Calculated properties

tetragonal ScNbO₄ in I4₁/a / r2SCAN / electron effective mass 1.84 m_e
Zn5SSe4 in I-4 / PBEsol / electron effective mass 0.11 m_e
LaBiAl2O6 in I4mm / OFR2 / electron effective mass 0.33 m_e
trigonal Mg₂SCl₂ in P3̄m1 / rev-vdW-DF2 / electron effective mass 0.49 m_e
KZnSH in R-3m / r2SCAN / electron effective mass 0.27 m_e
hexagonal TiSi₂C₃ in P6₃mc / LDA / electron effective mass 1.22 m_e
rhombohedral Cd₄MgS₃Te₂ in R3m / r2SCAN / electron effective mass 0.13 m_e
orthorhombic SrMg₃S₄ in Cmmm / mBJ / electron effective mass 0.39 m_e
monoclinic Li₂Pb₂S₃ in C2/m / r2SCAN / electron effective mass 0.29 m_e
cubic KTl₂AlF₆ in Fm3̄m / WC / electron effective mass 0.49 m_e
cubic KSrIrH₆ in F4̄3m / PBEsol / electron effective mass 0.59 m_e
rhombohedral In₅Al₂P₄As₃ in R3m / PBEsol / electron effective mass 0.05 m_e
orthorhombic Mg₅SSe₄ in Immm / PBEsol (remark: doubtful) / electron effective mass 0.29 m_e
rhombohedral AgRhS₂ in R3̄m / PBEsol / electron effective mass 0.27 m_e
Cd3BiI3 in Pm / HSE12s / electron effective mass 0.11 m_e
BaSnN2 in I-42d / r2SCAN / electron effective mass 0.32 m_e